{"compound": "Hg2SiS4", "space_group": "I-42m, #121", "method": "PBEsol+D3(BJ)", "mean atomic volume [Å^3/atom]": 23}
{"compound": "NiTaNb2W4", "space_group": "C2/m", "method": "WC", "electronic DOS in a window of about ±0.2 eV centered on the Fermi energy [states/eV per atom]": 0.826}
{"compound": "BaFeSeO6", "space_group": "P312, #149", "system": "cell parameters taken from BaFeTeO6", "method": "mBEEF", "net magnetization [μB per atom]": 0.2}
{"compound": "C50H48N6O2", "space_group": "P-1, #2", "method": "HSE06+D3(BJ)", "remark": "doubtful: it includes the strain energy of another functional's geometry", "ΔE_f [eV atom⁻¹]": 0.0}
{"compound": "CdZn3S3Te", "space_group": "R3m, #160", "method": "DFT-LDA", "mean atomic volume [Å^3/atom]": 22}
{"compound": "Sc4Pd5In", "space_group": "P4/mmm, #123", "method": "BLYP", "remark": "doubtful: it includes the strain energy of another functional's geometry", "ΔE_f [eV atom⁻¹]": -0.9}
{"compound": "MgGeZnSe3", "space_group": "P3m1", "method": "SevenNet-0 (machine-learned potential)", "ΔE_f [eV atom⁻¹]": -0.6}
{"compound": "Si", "space_group": "C2/m, #12", "lab value": "Si (phase not stated): density = 2.33 g/cm³ (77 K)", "method": "r²SCAN", "lattice constant a [angstrom]": 10.71, "b-axis length [angstrom]": 3.839, "cell length c [angstrom]": 6.537, "D_calc [g/cc]": 2.167, "avg. NN distance r_NN [angstrom]": 2.336, "conventional-cell β [deg]": 106.1}
{"compound": "AgMnS2", "space_group": "P6_3/mmc, #194", "method": "PBEsol+DMFT", "highest long-lived on-site d-electron moment in the paramagnetic (PM) phase [Bohr magnetons]": 2.105, "largest instantaneous d-shell magnetic moment [Bohr magnetons]": 2.556}
{"compound": "HgZn6Te7", "space_group": "R3m, #160", "method": "r²SCAN", "D_calc [g/cc]": 5.976, "avg. NN distance r_NN [angstrom]": 2.658, "lattice constant a [angstrom]": 4.366, "cell length c [angstrom]": 75.03, "Hg-site bond length averaged over the 4 nearest neighbours [angstrom]": 2.790}
{"compound": "Ga4AlN2As3", "space_group": "R3m, #160", "system": "biaxial ε_∥ = +2%, (0001) plane", "method": "r2SCAN+D3(BJ)", "computed bandgap energy [eV]": 0.0}
{"compound": "HgZn4S2Te3", "space_group": "Cm", "method": "HSE", "lattice constant a [angstrom]": 13.89, "b-axis length [angstrom]": 4.215, "cell length c [angstrom]": 10.26, "D_calc [g/cc]": 5.758, "avg. NN distance r_NN [angstrom]": 2.460, "conventional-cell β [deg]": 119.2}